Calculated properties

r2SCAN+D3(BJ) gives a sheet of AgP2VS6 (P2/c) (2 layers) (remark: not the ground state; doubtful: the gap is so narrow that the bands may be crossed or inverted) a theoretical energy gap of 0.10 eV.
r2SCAN+D3(BJ) gives intermetallic Mo2Zn (P-3m1, No. 164) a theoretical energy gap of 0.00 eV.
LDA gives intermetallic AgZnGa (P3m1, No. 156) a theoretical energy gap of 0.00 eV.
HSE06 predicts that intermetallic Ti5Ta (P2/m, No. 10) has a theoretical energy gap of 0.00 eV.
HSE06 predicts that the (100) face of perovskite strontium hafnium sulfide (Pnma, No. 62) (3.5 Å film) has a theoretical energy gap of 1.56 eV.
PBEsol gives intermetallic Ta5W3 (Im-3m, No. 229) a theoretical energy gap of 0.00 eV.
HSE06 predicts that the (100) face of CaPtGe (calcium platinum germanide) (Imm2, No. 44) (10.8 Å film) has a theoretical energy gap of 0.00 eV.
HSE06 gives the (001) face of K2Ag2GeSe4 (Fddd, No. 70) (10.7 Å film) a theoretical energy gap of 2.53 eV. Measurements on bulk K2Ag2GeSe4 (orthorhombic) find a band gap of 2.0 eV.
HSE06 gives Ru3Ir8 (C2/m) a theoretical energy gap of 0.00 eV.
PBEsol predicts that the (110) face of intermetallic NbRuCu (I4mm, No. 107) (11.4 Å film) has a theoretical energy gap of 0.00 eV.
HSE06 predicts that Cs2NiPo2 (Immm, No. 71) has a theoretical energy gap of 1.20 eV.
HISS gives the (11-20) face of LiSnBr3 (lithium tin bromide) (R3c, No. 161) (7.2 Å film) a theoretical energy gap of 4.03 eV.
PBE0 predicts that HgZnO2 (mercury zinc oxide) (R-3m, No. 166) has a theoretical energy gap of 3.09 eV.
r2SCAN+rVV10 gives the (100) face of RhCoP (rhodium cobalt phosphide) (P4/nmm, No. 129) (3.5 Å film) a theoretical energy gap of 0.00 eV.
PBEsol gives the (100) face of Sr2Ag2NiO2Se2 (I4/mmm, No. 139) (5.9 Å film) a theoretical energy gap of 0.00 eV.
HISS predicts that the (100) surface of Pd7AlGe2 (I4/mmm) (4.0 Å film) has a theoretical energy gap of 0.00 eV.
PBEsol predicts that Mg2ZnCdSSe3 (Cm, No. 8) has a theoretical energy gap of 1.48 eV.
PBEsol predicts that KRh2As2 (potassium rhodium arsenide) (I4/mmm, No. 139) has a theoretical energy gap of 0.00 eV.
HSE06 gives Ta3Al2C (P4132) a theoretical energy gap of 0.00 eV.
HSE06 predicts that the (110) face of KVCl6 (potassium vanadium chloride) (F-43m, No. 216) (13.6 Å film) has a theoretical energy gap of 2.00 eV.
HSEsol predicts that a free-standing 2D crystal of ZrSnS2Te2 (Pm, No. 6) (1 layer) has a theoretical energy gap of 0.00 eV.
r2SCAN gives intermetallic FePd6Au5 (Cmmm, No. 65) a theoretical energy gap of 0.00 eV.
r2SCAN predicts that the (11-20) face of Hf4C2AsS (P-6m2, No. 187) (6.7 Å film) has a theoretical energy gap of 0.00 eV.
WC predicts that TiPtIn (P-62m) has a theoretical energy gap of 0.00 eV.
WC predicts that intermetallic WFePt2 (P4/mmm, No. 123) has a theoretical energy gap of 0.00 eV.
HSE06 predicts that Au4C6Se5S (P1, No. 1) has a theoretical energy gap of 0.15 eV.
HSE06 predicts that the (110) face of intermetallic V3Cr (P4/mmm, No. 123) (8.2 Å film) has a theoretical energy gap of 0.00 eV.
GW (G₀W₀@PBEsol) gives InAl3P4 (indium aluminum phosphide) (Cm, No. 8) a theoretical energy gap of 2.23 eV.
HISS predicts that the (101) face of intermetallic Co3PdNi2 (P4/mmm, No. 123) (9.8 Å film) has a theoretical energy gap of 0.00 eV.
r2SCAN+SOC gives the (110) face of intermetallic MgTi2Nb (P4/mmm, No. 123) (7.0 Å film) a theoretical energy gap of 0.00 eV.
vdW-DF-C09 gives the (100) face of BaAg2SnS2Se2 (C2, No. 5) (8.2 Å film) a theoretical energy gap of 1.30 eV.
LDA gives BaPt2Sb2 (C2/m) a theoretical energy gap of 0.00 eV. When it is measured, the band gap is 0 eV (monoclinic variant of CaBe2Ge2 type, a metal, no gap).